{"formula": "single Sn atom adsorbed on Ta(110)", "xc": "RPBE", "remark": "the same calculation in r2SCAN+rVV10 missed its lab check on barriers", "surface migration energy by the hopping mechanism, easiest direction [eV]": 0.210}
{"formula": "aqueous cleavage of the Si-O bond of Si(NH2)(OH)2-OSiH3 (a cluster model of silicon oxynitride) by HO2⁻ (keeping its O-O bond)", "case": "3 further explicit waters, etchant at 1 mol/L, associative path", "xc": "ωB97M-V/SMD//B3LYP-D4", "remark": "this method missed its lab check; the change with temperature is unreliable", "Gibbs free energy barrier at 80 °C (largest rise from the reactants or any preceding minimum) [kJ mol⁻¹]": 52.1, "log10(k_Eyring/s⁻¹) per bond at 80 °C with 1 mol/L etchant": 5.2}
{"formula": "product complex of the gas-phase protolysis Al(N(CH3)2)3 + PH3 → Al(N(CH3)2)2(PH2) + HN(CH3)2", "case": "singlet", "xc": "ωB97M-V//ωB97X-D3(BJ)", "remark": "not checked against measurements", "enthalpy at 298 K with respect to the infinitely separated reactants [kJ mol⁻¹]": -69.6}
{"formula": "In-Ga-Zn oxide (amorphous, 2:3:1 metal atomic ratio)", "case": "O atom (neighbours Ga at 1.88 Å (which has 4 O), In at 2.05 Å (5 O), In at 2.36 Å (7 O), In at 2.44 Å (6 O); 2.31 Å from the defect) at an O vacancy (charge +2; the missing O was bonded to 3 In and 1 Ga; nearest metals In at 2.4 Å, In at 2.4 Å, In at 2.5 Å, Ga at 2.6 Å and Ga at 2.6 Å), 1 eV broadening, energy scale calibrated to ZnO's measured peak", "xc": "r2SCAN with a full core hole", "remark": "not checked against measurements; a learned potential made the glass; includes a lasting rearrangement of the glass", "O K-edge XAS peak cross-section (1st of 4 peaks) [Mb]": 1.20, "peak absorption cross section at the oxygen K edge (2nd peak out of 4) [Mb]": 0.88, "σ_peak (O K-edge XAS, peak 3 of 4) [Mb]": 0.70, "photoabsorption cross-section σ at O K-edge peak 4 of 4 [Mb]": 0.40}
{"formula": "orthorhombic GeAsSe", "sg": "Pnna", "case": "K(i), in the growth that favours it most, with chemical potentials relative to the elements of -2.29 eV for K", "xc": "r2SCAN+rVV10 with HSE06 band edges", "remark": "a lower state may be missing; not converged with the cell's size; not checked against measurements", "energy of formation for net charge +1 with the electron chemical potential at the VBM [eV]": 0.15, "formation energy with the Fermi level at midgap [eV]": 1.28}
{"formula": "clean AlN(10-10) slab", "case": "N atom (in C2H6N; bonded to 2 C, and to Al of the surface) of reacted Sn(NMe2)4 (split into C4H12N2Sn (on Al and N), C2H6N (on Al and N) and C2H6N (on Al)), coverage 0.59 per nm²", "xc": "PBEsol ΔSCF on r2SCAN+rVV10 geometries", "remark": "its lab check passed, but had no case like this; other products may be lower", "N 1s core-level binding energy (CLBE, from the surface's pre-adsorption vacuum level, aligned to one measured peak) [eV]": 402.83, "N 1s relative binding energy (substrate line set to zero) [eV]": 1.47}
{"formula": "the aqueous cleavage of the Si-O bond of Si(OH)2-O in the ring Si(OH)2O(SiH2O)3 (a cluster model of SiO2) by HF2⁻ with NH4⁺", "case": "3 further explicit waters, etchant at 1 mol/L, its parts already together, associative path", "xc": "ωB97M-V/SMD//B3LYP-D4", "remark": "this method missed its lab check", "free energy of the pre-reaction complex with respect to the isolated reactants at 25 °C [kJ mol⁻¹]": 18.0, "Gibbs free energy of the first transition state (Si-F bond formation and H transfer) relative to the separated reactants at 25 °C [kJ mol⁻¹]": 42.4, "Gibbs free energy of the first intermediate (adduct) relative to the separated reactants at 25 °C [kJ mol⁻¹]": 27.1, "relative free energy at 25 °C of the adduct formed as the second intermediate, with the sum of the isolated reactants set to zero [kJ mol⁻¹]": 41.7, "G_rel of the 3rd TS (Si-O bond-breaking step, T = 25 °C, zero at isolated reactants) [kJ mol⁻¹]": 43.3, "Gibbs free energy change from the separated reactants to the product complex at 25 °C [kJ mol⁻¹]": 14.5}
{"formula": "gas-phase protolysis Sc(Me-amd)Cp2 + HCl → ScCp2Cl + HMe-amd", "case": "HMe-amd: N,N'-dimethylacetamidine, Me-amd: N,N'-dimethylacetamidinate", "xc": "ωB97X-D3(BJ)", "r(Sc–Cl) for the bond formed in the first product [Å]": 2.37, "Mayer bond index for the Sc-Cl bond formed in the first product": 1.00, "Hirshfeld partial charge on the Sc atom of the first product [e]": 0.44, "H-N distance (new bond, second product) [Å]": 1.00, "second-product Mayer bond order for the newly created H–N bond": 0.97}
{"formula": "the reactant complex of the gas-phase ligand exchange InCl3 + Ga(CH3)3 → In(CH3)Cl2 + Ga(CH3)2Cl", "case": "singlet", "xc": "r2SCAN-D4//ωB97X-D3(BJ)", "remark": "not checked against measurements", "enthalpy at 298 K with respect to the infinitely separated reactants [kJ mol⁻¹]": -47.6}
{"formula": "fifth transition state in the aqueous cleavage of the Si-O bond of SiF3-OSiH3 (a cluster model of SiO2) by H3PO4", "case": "2 further explicit waters, etchant at 1 mol/L, associative path; at this point: Si-O breaks", "xc": "B3LYP-D4/C-PCM", "Si–O distance to the leaving group [Å]": 2.906, "modulus of the imaginary frequency ωi [cm-1]": 60}
{"formula": "gaseous InCp3", "case": "name: tris(cyclopentadienyl)indium", "xc": "ωB97M-V//ωB97X-D3(BJ)", "C 2p character of the added electron's orbital after structural rearrangement of the anion [%]": 39, "In 5s character of the added electron's orbital after structural rearrangement of the anion [%]": 31, "In 5p character of the added electron's orbital after structural rearrangement of the anion [%]": 26, "rms radius of the added electron's orbital after rearrangement of the anion [Å]": 2.6}
{"formula": "gaseous CH2FCHF2", "case": "name: 1,1,2-trifluoroethane", "xc": "G0W0@ωB97X-D3(BJ)//ωB97X-D3(BJ)", "ionisation energy of occupied level 7, counted from the highest, degenerate levels grouped [eV]": 17.8, "ionisation energy of occupied level 8, counted from the highest, degenerate levels grouped [eV]": 18.9, "ionisation energy of occupied level 9, counted from the highest, degenerate levels grouped [eV]": 19.4, "ionisation energy of occupied level 10, counted from the highest, degenerate levels grouped [eV]": 19.8}
{"formula": "unmodified ZrN (100) surface", "case": "ordered monolayer of the thiol C10H5F17S (R-SH → RS* + ½ H2, R = 1H,1H,2H,2H-perfluorodecyl), 3.18 molecules per nm², 2 per cell", "xc": "rev-vdW-DF2", "remark": "not checked against measurements", "energy change per molecule on reaction of the gas with the uncoated surface (negative if energy is released) [eV]": -2.45, "area-normalized reaction energy with respect to the uncoated substrate and the vapor (negative values favorable) [eV/nm²]": -7.8, "work function of the bare surface [eV]": 2.74}
{"formula": "alpha-quartz GeO2", "sg": "P3121", "case": "Al on Ge's site next to Y on Ge's site, charge -1, spin 1/2, about C1 symmetry, nucleus: O with 1 Al at 1.81 Å and 1 Y at 2.22 Å, with the most spin", "xc": "HSE06", "isotropic part of the ¹⁷O hyperfine tensor [MHz]": -38.4, "anisotropic ¹⁷O hyperfine coupling constant b (A∥ = a + 2b) [MHz]": -129, "¹⁷O nuclear quadrupole coupling e²Qq/h [MHz]": -15.9, "quadrupolar asymmetry parameter ηQ": 0.17, "N↑ − N↓ in the atom's Voronoi cell [electrons]": 0.896, "local s-channel spin population (PAW-sphere projection) [electrons]": 0.011}
{"formula": "amorphous In-Zn oxide (In:Zn = 1:5)", "case": "Zn atom (bonded to 5 O; 2.72 Å from the defect) at interstitial H (charge -1; as H on metal; nearest metals Zn at 1.7 Å, In at 1.9 Å, Zn at 2.7 Å, Zn at 2.8 Å and Zn at 3.0 Å)", "xc": "r2SCAN", "remark": "such values missed their lab check; a learned potential made the glass; usually not the lowest form at this charge; includes a lasting rearrangement of the glass", "C_Q (e²qQ/h) of ⁶⁷Zn [MHz]": 15.8, "ηQ": 0.29}
{"formula": "SiH2Cl2 on GaAs(110) where each outermost Ga holds one OH and each outermost As holds one H", "case": "coverage 0.74 per nm², intact", "xc": "rev-vdW-DF2//r2SCAN+rVV10", "remark": "not checked against measurements; the surface is metastable, as it has a lower form; at best metastable, as a reacted form is lower in r2SCAN+rVV10", "adsorption energy E_ads (negative = exothermic) [eV]": -0.58}
{"formula": "single Sb adatom on bare CoSi2(111), ending in a Si-Co-Si trilayer", "xc": "transition-state theory on r2SCAN+rVV10", "remark": "this method missed its lab check on barriers", "single-path hopping rate in the most favorable direction at 25 °C [s⁻¹]": 170, "single-path hopping rate in the most favorable direction at 100 °C [s⁻¹]": 18000, "single-path hopping rate in the most favorable direction at 250 °C [s⁻¹]": 3.7e+06, "single-path hopping rate in the most favorable direction at 400 °C [s⁻¹]": 7e+07}
{"formula": "H/GaN(0001), with the reaction site excluded from the H coverage", "case": "reaction B(C2H5)3(g) + NH2* → NH(B(C2H5)2)* + C2H6(g) (exchange with a surface group; the two bonds swap partners) at a surface Ga atom, H on three top atoms in four, a neighbouring Ga bears H, 1.05 nm² cell", "xc": "HSE06-D3(BJ)//r2SCAN+rVV10", "remark": "not checked against measurements; the surface rearranged as it relaxed", "Ea from an intermediate [eV]": 1.72, "relative energy of the transition state (zero = separated reactants) [eV]": -0.44, "backward barrier from the adsorbed products [eV]": 1.21}
{"formula": "bare Ti(0001) slab", "case": "surface Ti atom (bonded to 2 H and 9 Ti, and to C and N of the adsorbate; 0.3 Å above the adsorbate-free surface's top heavy atom; one of 2 alike) beside reacted SiMe3(NHSiMe3) (split into C6H12NSi2 (on Ti) and 7 × H (on Ti)), coverage 0.84 per nm²", "xc": "r2SCAN on r2SCAN+rVV10 geometries", "remark": "other products may be lower", "Bader charge on Ti in the ground state [e]": 1.08, "Bader charge of Ti with the core hole (hole charge included) [e]": 0.52}
{"formula": "non-crystalline In-Ga oxide of metal composition In:Ga = 1:2", "case": "O atom (neighbours Ga at 1.83 Å (which has 4 O), Ga at 1.85 Å (4 O), In at 2.09 Å (6 O); 3.5 Å from the defect) at an O vacancy (charge +2; the missing O was bonded to 1 In and 2 Ga; nearest metals In at 2.4 Å, Ga at 2.5 Å, Ga at 2.6 Å, Ga at 2.8 Å and Ga at 3.2 Å)", "xc": "LAK on r2SCAN geometries", "remark": "such values missed their lab check; a learned potential made the glass; includes a lasting rearrangement of the glass", "¹⁷O quadrupolar coupling constant C_Q [MHz]": 4.83, "ηQ": 0.25}
{"formula": "bare W(110)", "case": "one impact of a neutral 50 eV Ar atom, incident along the normal, aimed at a point 0.1 Å from the middle of the widest gap between the top atoms, on a line that passes 1.57 Å from W at the top and 1.73 Å from W at the top, slab at 0 K, depths below the host's highest atom, negative above it", "xc": "r2SCAN molecular dynamics", "remark": "one trajectory, not a mean", "slab kinetic energy at 0.8 fs [eV]": 0.00, "slab kinetic energy at 5 fs [eV]": 0.00, "slab kinetic energy at 9.2 fs [eV]": 0.00, "slab kinetic energy at 13.4 fs [eV]": 0.00, "slab kinetic energy at 17.8 fs [eV]": 0.02, "slab kinetic energy at 22.4 fs [eV]": 0.39}
{"formula": "initially adsorbate-free Al(111) slab with Br added at an areal density of 4.8 nm⁻²", "case": "recoil ejection of AlBr from the surface, kick along the outward normal to the group AlBr as a whole with ligands that it shared with its neighbours, which has 7 Al-Al and 1 Br-Al bonds to the surface and whose Al lies 3.38 Å below the highest atom, 0.83 nm² cell at 0 K, one trajectory after a recoil of 3.276 eV", "xc": "r2SCAN molecular dynamics", "AlBr kinetic energy perpendicular to the surface at 23.26 fs [eV]": 2.83, "AlBr kinetic energy perpendicular to the surface at 46.64 fs [eV]": 2.26, "AlBr kinetic energy perpendicular to the surface at 73.91 fs [eV]": 1.74, "AlBr kinetic energy perpendicular to the surface at 101.18 fs [eV]": 1.29, "AlBr kinetic energy perpendicular to the surface at 140.14 fs [eV]": 0.78, "AlBr kinetic energy perpendicular to the surface at 186.89 fs [eV]": 0.43}
{"formula": "reaction CO* → C* + O* on Al/Cu-terminated θ-CuAl2(101)", "xc": "harmonic transition-state theory on RPBE//rev-vdW-DF2", "log10 k_fwd (s⁻¹) at 200 °C": 5.5, "log10 k_fwd (s⁻¹) at 300 °C": 6.8, "log10 k_fwd (s⁻¹) at 400 °C": 7.6, "log10 of the reactive sticking coefficient at 300 °C": -9.5}
{"formula": "In-Ga-Zn oxide (amorphous, 2:1:2 metal atomic ratio)", "case": "O atom (bonded to 2 In and 1 Zn; 3.22 Å from the defect) at an O vacancy (charge +2; the missing O was bonded to 1 In, 1 Ga and 2 Zn; nearest metals Ga at 2.1 Å, Zn at 2.4 Å, In at 2.6 Å, Zn at 2.8 Å and In at 3.1 Å)", "xc": "r2SCAN", "remark": "not checked against measurements; a learned potential made the glass; includes a lasting rearrangement of the glass; without the cell's charged background, about 0.2 eV higher per unit of positive charge; with the core hole its sign may differ", "O 1s binding energy shift without final-state effects, relative to the O average in the defect-free film [eV]": -0.39, "initial-state contribution to the O 1s binding energy shift, referenced to the same atom with no defect present [eV]": 0.08}